Simulation summary

Formula & Case & Theory & Force pulling the Mg atom back toward the surface at 85.83 fs [eV/Å] \\
\hline
hydroxylated MgO(111), with 13.1 bridging OH per nm² & recoil ejection of Mg from the surface, kick along the outward normal to the Mg atom, which has 6 Mg-O bonds to the surface and lies 2.02 Å below the highest atom, 0.91 nm² cell at 0 K, one trajectory after a recoil of 22.13 eV & r²SCAN molecular dynamics & 0.31 \\